Computed values

| Compound | Space group | Theory | Remark | Bulk modulus [GPa] |
|---|---|---|---|---|
| Ni-Ag compound NiAg₂ | I4/mmm, tetragonal | PBEsol | - | 145 |
| magnesium gallium nitride Mg₃GaN | Pm3̄m, cubic | SevenNet-l3i5 (machine-learned potential) | - | 89 |
| Zn-Pt-Cu compound Zn₂Pt₅Cu | I4/mmm, tetragonal | PET-OMAD-S (machine-learned potential) | - | 210 |
| ordered Si₀.₃Ge₀.₇ | R3m, rhombohedral | PET-OMAD-S (machine-learned potential) | - | 71 |
| AlPO₃Se | P1, triclinic | PBEsol | - | 24 |
| Ti-Ta-Zr-Al compound TiTaZrAl₅ | P4/mmm, tetragonal | PET-OMat-S (machine-learned potential) | - | 113 |
| NaLi3HfS4 | P-43m | MACE-MPA-0 (machine-learned potential) | - | 25 |
| iridium rhodium silicide IrRh₅Si₄ | C2/m, monoclinic | PBEsol | - | 235 |
| CaBiAsO₆ | P312, trigonal | MACE-MPA-0 (machine-learned potential) | - | 102 |
| ordered ZrSe₀.₇₅S₁.₂₅ | Cm, monoclinic | GFN1-xTB (tight binding) | doubtful: it relaxed to a cell whose proportions differ from the given one's by over 8% | 41 |
| Pd-Ag-Al compound Pd₂Ag₂Al | I4/mmm, tetragonal | PET-MAD-S 1.6 (machine-learned potential) | - | 113 |
| Ir-Al-Cu compound IrAlCu₆ | P4/mmm, tetragonal | PET-MAD-S 1.6 (machine-learned potential) | - | 156 |
| Ti₃MoC₃N | R3m, rhombohedral | PBEsol | - | 299 |
| HfZr2Ti6CN2 | Cm | PET-OMat-S (machine-learned potential) | - | 130 |
| InGaB2As4 | Amm2 | PET-MAD-S 1.6 (machine-learned potential) | - | 86 |
| yttrium platinum antimonide | F4̄3m, cubic | PBEsol | - | 111 |
| Hf-W compound Hf₄W | I4/m, tetragonal | PBEsol | - | 119 |
| Sc-Hf-Cu compound Sc₂HfCu₂ | P3̄m1, trigonal | PET-MAD-S 1.6 (machine-learned potential) | - | 84 |
| Ti-Au-Ag compound Ti₄AuAg | P4/mmm, tetragonal | EAM (force field) | doubtful: it relaxed to a cell whose proportions differ from the given one's by over 8% | 104 |
| ordered Sc₀.₆₂₅Al₀.₃₇₅N | R3̄m, rhombohedral | PBEsol | - | 227 |
| cesium zinc thallium fluoride CsZnTlF₄ | I4mm, tetragonal | HSE06 | - | 27 |
| Al6As5Sb | P-4m2 | PBEsol | - | 69 |
| Ag₂HgGeTe₄ | I4̄, tetragonal | MACE-MPA-0 (machine-learned potential) | - | 33 |
| Ba-Al compound BaAl₄ | I4/mmm, tetragonal | PBEsol | - | 56 |